Computed values

crystal	space group	system	theory	remark	result	lab value
Be2 Ca1 P2	P-3m1, No. 164	-	vdW-DF3-opt1	-	atomic volume 16 Å³ per atom	-
Co1 W1	Pm-3m, No. 221	constrained to the CoFe lattice	HSE12s	-	electronic density of states near the Fermi level (within about 0.2 eV) 0.454 states/eV per atom; spin polarisation of the electronic states near the Fermi level 11.91 %; largest local magnetic moment (spin contribution) 2.021 μ_B	-
Ni2C	I4/mcm	-	PET-OMat-S (machine-learned potential)	-	atomic volume 9 Å³ per atom	-
Ga2 Ge1 S1	I-42d, No. 122	-	DFT-r2SCAN	-	unit cell dimension a 5.582 Å; unit-cell edge length c 11.33 Å; calculated density 4.593 g/cm³; mean distance to the closest neighbouring atom 2.420 Å	-
Bi6WO12	R-3	-	SevenNet-0 (machine-learned potential)	-	Hill shear modulus 28.04 GPa; isotropic Young's modulus in the Voigt–Reuss–Hill (VRH) scheme 74.33 GPa; C11 101.0 GPa; C12 50.23 GPa; C13 44.36 GPa; C33 172.2 GPa	-
CoS	F-43m	-	DFT-r2SCAN	-	calculated density 5.063 g/cm³; mean distance to the closest neighbouring atom 2.132 Å; unit cell dimension a 4.924 Å; average distance from the Co site to its 4 nearest neighbors 2.132 Å	CoS (phase not stated): density 5.45 g/cm³ (described as amorphous powder)
Hf2 Ir6 Pt3 Zr1	C2/m, No. 12	-	DFT-r2SCAN	-	electronic density of states near the Fermi level (within about 0.4 eV) 0.472 states/eV per atom	-
As1 Cu3	P6_322, No. 182	-	DFT-HSE06	-	ΔHf 0.2 eV per atom	As1 Cu3 (phase not stated): formation enthalpy -2.8 kcal/mol (298 K)
K1 Rb1 S1	P4_2/mmc, No. 131	-	DFT-PBEsol	without LO-TO splitting	top zone-centre optical mode 183 cm^-1	-
Fe1 Mn1 Pd1	I4mm, No. 107	-	DFT-r2SCAN	not the ground state	net magnetic moment μ 2.4 μB per atom	-
Mo1 Sn1 W1	I4/mmm, No. 139	under an applied pressure of 3 GPa	SevenNet-0 (machine-learned potential)	doubtful: it relaxed to a cell whose proportions differ from the given one's by over 8%; without LO-TO splitting	top zone-centre optical mode 178 cm^-1	-
Co1 Ge1 Ta1	P4/nmm, No. 129	-	DFT-HSE06	-	B0 231 GPa	-
Ce2 O2 Te1	P-3m1, No. 164	-	DFT-PBEsol	-	calculated density 7.233 g/cm³; mean distance to the closest neighbouring atom 2.495 Å; unit cell dimension a 3.983 Å; unit-cell edge length c 7.348 Å; average distance from the Te site to its 6 nearest neighbors 3.207 Å	-
Ag1 Al2 Au2 Sr1	P-3m1, No. 164	-	DFT-r2SCAN	-	ρ(300 K) 10 μΩ-cm	-
Li1 Na1 O4 Te1	I-4, No. 82	-	MACE-MPA-0 (machine-learned potential)	doubtful: it relaxed to a cell whose proportions differ from the given one's by over 8%; without LO-TO splitting	top zone-centre optical mode 736 cm^-1	-
Mg1 Pb2 Se2 Te1	Immm, No. 71	-	SevenNet-0 (machine-learned potential)	-	lowest zone-center optical phonon frequency (negative if imaginary) 38.96 cm^-1	-
Nb5 Ta1	Cmmm, No. 65	-	TPSS	-	electronic density of states near the Fermi level (within about 0.2 eV) 1.479 states/eV per atom	-
Ag4 In1 Y1	F-43m, No. 216	-	DFT-r2SCAN	-	unit cell dimension a 7.829 Å; calculated density 8.793 g/cm³; mean distance to the closest neighbouring atom 2.927 Å	-
Mo1 Nb1 Si6 Ti1	P2, No. 3	-	DFT (LDA)	-	electronic density of states near the Fermi level (within about 0.2 eV) 0.336 states/eV per atom	-
Cd5ZnSe4Te2	P3m1	-	r2SCAN+rVV10	-	ΔHf -0.6 eV per atom	-
Hf1 O8 Ru2 Ti1	Cmm2, No. 35	constrained to the HfZr2TiO8 lattice	DFT-HSE06	-	computed band gap 0.0 eV	-
B2 Ni1 Y1	Amm2, No. 38	uniaxial [100] strain of +1.5%	DFT-HSE06	-	atomic volume 14 Å³ per atom	-
C1 Cr1 Ta1	P3m1, No. 156	biaxially strained by +1.5% in the (11-20) plane	DFT-HSE06	without LO-TO splitting	top zone-centre optical mode 674 cm^-1	-
Ge1 Hf2 O8 Zr1	C222, No. 21	-	DFT-PBEsol	-	atomic volume 13 Å³ per atom	-